With r2SCAN+SOC, we obtain for Sn substituting for Ge (10-fold site) in LaGe5 [Immm] (1 in 20) a DOS within ~0.4 eV of EF of 0.391 states/eV per atom.

With DFT-PBEsol, we obtain for Ti8V3CrIr4 [Pm-3m] a DOS within ~0.4 eV of EF of 1.055 states/eV per atom, a spin polarization near the Fermi level of -25.25 %, a maximum local spin moment of 1.031 Bohr magnetons, a MAE (positive for easy axis) of 0.000 meV atom⁻¹, a MAE per unit volume (positive for easy-axis anisotropy) of 0.000 MJ/m³ and an orbital moment of the most magnetic element of 0.004 Bohr magnetons.

Calculations on TiNbRu2 [P4/mmm] with DFT-PBEsol yield a DOS within ~0.4 eV of EF of 0.794 states/eV per atom.

With DFT-PBEsol, we obtain for a neutral gold vacancy defect (VAu) in Au4Zn3In [P4/mmm] (32-atom supercell) a DOS within ~0.4 eV of EF of 0.276 states/eV per atom.

With r2SCAN+D3(BJ)-ATM, we obtain for HfNbAg2Ge4 [Imma] a DOS within ~0.4 eV of EF of 0.230 states/eV per atom.

Calculations on a strontium dopant on an yttrium site (SrY) (15-fold site) in Y5As3 [P63/mcm] (1 out of 20) with DFT-PBEsol yield a DOS within ~0.4 eV of EF of 0.732 states/eV per atom.

Calculations on InBPAs [Pmm2] with DFT (LDA) yield a DOS within ~0.4 eV of EF of 0.116 states/eV per atom.

Calculations on BaAuZn2Ga [I4mm] with hybrid DFT (HSE06) yield a DOS within ~0.4 eV of EF of 0.410 states/eV per atom.